{"compound": "Sr2PtAuN", "space_group": "P4/mmm", "system": "neutral N vacancy, 30-atom cell", "method": "vdW-DF3-opt1", "density of states within about 0.4 eV of the Fermi energy [states/eV per atom]": 0.479}
{"compound": "rhombohedral Hf1 Mg1 O3", "space_group": "R3̄", "system": "neutral point defect Hf_Mg, simulation box of 40 atoms", "method": "r²SCAN+D3(BJ)", "theoretical width of the largest electronic gap close to EF [eV]": 4.875, "theoretical gap between the highest occupied and lowest unoccupied levels [eV]": 0.407}
{"compound": "Y4Se3S", "space_group": "Pm-3m", "system": "Bi substituting for Y (next to 6 Se), 1 in 16", "method": "r2SCAN", "substitution energy E_sub [eV]": 3.92}
{"compound": "SrGaSb", "space_group": "Pnma", "method": "PET-OMAD-S (machine-learned potential)", "cell volume per atom [Å3/atom]": 29.4}